Calculated properties

| compound | symmetry | theory | remark | result |
|---|---|---|---|---|
| monoclinic Ba2SnO4 | P21/m, #11 | PBEsol | - | enthalpy of formation -2.26 eV/atom |
| cubic LaAlBr6 | Fm-3m, #225 | AM05 | doubtful | hole effective mass (harmonic mean over directions) 1.403 m_e |